{"formula": "non-crystalline In–Ga–Zn oxide with [In]:[Ga]:[Zn] = 2:1:2", "case": "hydroxyl's O at interstitial H (charge +1)", "xc": "LAK with a full core hole on r2SCAN geometries", "remark": "such values missed their lab check; a learned potential made the glass; some sites aren't minima in HSE06; some sites include a lasting rearrangement of the glass", "variability (1 SD) of the shift in the intensity-weighted mean energy of the O K-edge absorption across 28 sites [eV]": 0.25, "mean O K-edge center-of-mass shift with respect to the defect-free structure at the same site, 4 sites bonded to 2 In [eV]": 0.97, "3-site average of the K-edge NEXAFS centroid shift for O bonded to 2 In and 1 Ga, with respect to the same atom in the defect-free cell [eV]": 1.17, "6-site average of the K-edge NEXAFS centroid shift for O bonded to 2 In and 1 Zn, with respect to the same atom in the defect-free cell [eV]": 1.16, "4-site average of the K-edge NEXAFS centroid shift for O bonded to 1 In and 1 Zn, with respect to the same atom in the defect-free cell [eV]": 0.93, "4-site average of the K-edge NEXAFS centroid shift for O bonded to 1 In and 2 Zn, with respect to the same atom in the defect-free cell [eV]": 0.72}
{"formula": "non-crystalline In–Ga–Zn oxide with [In]:[Ga]:[Zn] = 5:1:6", "case": "O atom (of those within 4 Å) whose 1s level changes most at an O vacancy (charge 0)", "xc": "LAK with a full core hole on r2SCAN geometries", "remark": "such values missed their lab check; a learned potential made the glass; some sites may ionize in a larger cell; some sites include a lasting rearrangement of the glass", "variability (1 SD) of the shift in the intensity-weighted mean energy of the O K-edge absorption across 26 sites [eV]": 0.21, "3-site average of the K-edge NEXAFS centroid shift for O bonded to 1 Ga and 3 Zn, with respect to the same atom in the defect-free cell [eV]": 0.10, "average defect-induced shift in the spectral centroid of the O K edge, same atom with and without the defect, for the 3 absorbing sites bonded to 2 In, 1 Ga and 1 Zn [eV]": -0.20, "5-site average of the K-edge NEXAFS centroid shift for O bonded to 1 In and 3 Zn, with respect to the same atom in the defect-free cell [eV]": -0.01}